DFT results

Within rev-vdW-DF2, the band of the twist of SiH2 bonded to C and Cl (one mode per cell) at the reacting site after the step SiH2Cl2(g) → SiH2Cl* + Cl* (at the two atoms of one dimer (bare Si and bare C)) on H/Si(001)-(2×1) (fully covered apart from the reacting sites) (simulation cell of 2.4 nm²) (remark: not checked against measurements; the product may have lower forms) is found to have an out-of-plane IR intensity per cell of 0.0 km/mol.
The band of the torsion of OH bonded to Si (one mode per cell) at the reacting site before the step O-H* + Hf(NEtMe)4 → O-Hf(NEtMe)3* + HNEtMe on a-SiO<sub>2</sub> (4.1 OH/nm²) (simulation cell of 1.5 nm²) was studied in rev-vdW-DF2 (remark: not checked against measurements; one small patch, and a learned potential made the glass; less sure, as it couples to atoms that were held), where its out-of-plane IR intensity per cell equals 18 km/mol.
The band of the bend of NH bonded to two Si (mixed with the antisymmetric Si-N stretch of NH bonded to two Si; one mode per cell) at the reacting site after the step N-H* + Hf(NMe2)4 → N-Hf(NMe2)3* + HNMe2 on β-Si3N4(0001) with 6.0 NH2 and 6.0 NH per nm² (1.5 nm² cell) was studied in DFT-PBEsol (remark: not checked against measurements; the product may have lower forms; rough, from few k-points), where its integrated IR absorption intensity per cell, summed over both in-plane polarisations equals 520 km/mol.